Q: What does r2SCAN+D3(BJ)-ATM give for sinoite (Si₂N₂O)?
A: The calculated smallest direct gap is 5.684 eV.

Q: What does HSE06+D3 give for Bi₄Sb₂Se₃ (P-3m1, no. 164)?
A: The density is 8.105 g/cm³, the mean distance to the nearest neighbour is 2.957 Å, the lattice constant a is 4.280 Å, the lattice constant c is 17.00 Å and the mean distance from the Sb site to its 6 nearest neighbours is 3.136 Å.

Q: What does r²SCAN give for In₄AlAs₅ (I-4m2, no. 119)?
A: The mean electron effective mass is 0.04 electron masses.

Q: What does r²SCAN give for Al5P2AsSb2 (R3m)?
A: The formation energy is -0.46 eV per atom.

Q: What does r²SCAN give for V₂CGe (R3m, no. 160)?
A: The formation energy is -0.53 eV per atom.

Task: estimate the PBEsol result for InGaZnO₄ (R3m, no. 160) (+0.75% uniaxial strain along [1-100]) (remark: doubtful).
Answer: static dielectric constant 11.6

Task: estimate the r²SCAN result for KLiMgTe2 (Cm).
Answer: static dielectric constant 7.5

Task: estimate the MACE-MPA-0 (machine-learned potential) result for Mg₂ZrPt₃ (P4/mmm, no. 123).
Answer: lowest optical phonon at the zone centre (negative if imaginary) 63.29 cm⁻¹